## GaLiSeS [P2/c], m/n superlattice, m = 2, n = 2
PBEsol results
mean distance from S to its 6 nearest neighbours: 2.553 Å
mean distance from Se to its 6 nearest neighbours: 2.656 Å